First-principles data

clean AlN (10-10), reaction Al(CH3)3(g) → Al(CH3)2* + CH3* (dissociative adsorption; Al(CH3)2 goes to the N atom and CH3 to the Al atom) at two top atoms that face each other across a trough (bare Al and bare N), 1.23 nm² slab cell; r2SCAN+rVV10; d(Al-N) of the new bond, product: 1.92 Å; d(C-Al) of the new bond, product: 1.98 Å